With r2SCAN+rVV10, we obtain for Ta3Te5 [P21/m] an E_form of -0.37 eV per atom.

Calculations on the (201) face of HfSb [P213] with GGA-PBEsol yield a γ_surf of 1.39 J/m^2.

With r2SCAN+U+rVV10, we obtain for AuCrF7 [C2/c] a maximum magnetic moment on an individual atom of 1.58 Bohr magnetons, a μ_0M of 0.00 T and a lowest energy among non-FM spin configurations, referenced to FM of -11 meV per magnetic atom.

Calculations on K3TlAg4F16 [P422] with r2SCAN meta-GGA yield a mean atomic volume of 15.5 Å3/atom.

With r2SCAN+rVV10, we obtain for SrAlO(AsO4) [C2/c] a calculated density of 4.69 g/cc and an atomisation energy per atom of 5.48 eV per atom.

Calculations on Ag2Zn2O3(O2) [P-4m2] with r2SCAN meta-GGA yield a calculated density of 5.83 g/cc, an E_compound − E_competing phases of 77 meV per atom, an atomisation energy per atom of 3.27 eV per atom and an electronic density of states at the Fermi level N(E_F) of 0.17 per eV per atom.

Calculations on Sr2CoRh3 [R-3m] with r2SCAN meta-GGA yield an E_form of -0.16 eV per atom.

Calculations on the (0001) surface of Th2COTe [P3m1] with r2SCAN+rVV10 (remark: may be polar) yield a γ_surf of 1.25 J/m^2.

With r2SCAN+DMFT at 600 K with no U on the anions and a fixed double counting, we obtain for Cr9Te [P4/nmm] (double counting: fixed, bands: r2scan, kelvin: 600) a proportion of states on the magnetic ions at the poorer edge of the DMFT band gap, defined as 0 if the gap is absent or set by a broad band of 0.00 %.

Calculations on CsCl-type GdAl with r2SCAN meta-GGA yield a mean atomic volume of 24.0 Å3/atom.

With r2SCAN+rVV10, we obtain for IrTaO5 [P21/c] a maximum magnetic moment on an individual atom of 0.71 Bohr magnetons and a lowest energy among non-FM spin configurations, referenced to FM of -91 meV per magnetic atom.

With r2SCAN+rVV10, we obtain for Ag2MgSiTe4 [I-4] a net spin moment of 0.00 μB/atom.

Calculations on the (11-24) surface of In2TeSe [P-6m2] with r2SCAN+rVV10 yield a γ_surf of 0.60 J/m^2.

With r2SCAN+rVV10, we obtain for BBi [P-1] a net spin moment of 0.00 μB/atom.

Calculations on MnFe6In4SnO18 [P312] with r2SCAN+U yield an E_form of -1.81 eV per atom.

With r2SCAN meta-GGA, we obtain for Li2VMo3N6 [P6322] a mean atomic volume of 9.3 Å3/atom.